Computed values

orthorhombic Cs2SiAs2 [Ibam, No. 72], (130) slab, outermost layer Cs, subsurface As and CsAs; r2SCAN+rVV10; outward relaxation of surface Cs atoms relative to the slab center -0.03 Å
trigonal BaY2S3 [P-3m1, No. 164], (0001) slab, outermost layer half a layer of Ba, subsurface S; r²SCAN; specific surface energy 0.84 J/m²
AgCuCrF6 [C2/c], (11-1) surface, ending in half a plane of Ag over F and Cu, from the bulk band edges; r2SCAN+U; ionisation energy 6.16 eV
B-Ta2O5, Ru_i defect; r2SCAN with HSE06 band edges (remark: further charges may be stable); transition level ε(4+/3+) measured from the VBM 1.85 eV; transition level ε(4+/3+) measured down from the CBM 2.84 eV; transition level ε(3+/2+) measured from the VBM 2.15 eV; transition level ε(3+/2+) measured down from the CBM 2.54 eV; transition level ε(2+/1+) measured from the VBM 3.91 eV; transition level ε(2+/1+) measured down from the CBM 0.78 eV
tetragonal Sr2InTaO6 [I4/m, No. 87], Li_Sr defect; r2SCAN with HSE06 band edges (remark: The perfect crystal gains by a distortion that a defect or a carrier set off in another calculation, so it is probably unstable at 0 K, and these numbers are for the undistorted form); transition level ε(0/1-) measured from the VBM 1.03 eV; transition level ε(0/1-) measured down from the CBM 4.86 eV
Sc3PdPt2In3 [P-62m], (11-20) surface, ending in Sc over PdPt2; r²SCAN; WF 3.90 eV
orthorhombic WO(PO4) [Pna21, No. 33]; r2SCAN+U; shortest P–O distance 1.52 Å; shortest W–O distance 1.79 Å
monoclinic Mg3Te2Se [Cc, No. 9], Se_Te defect, at (0.39, 0.25, 0.64), Wyckoff 4a; r2SCAN+rVV10 with HSE06 band edges; unpaired electron count at charge +1 1; unpaired electron count at charge 0 0.00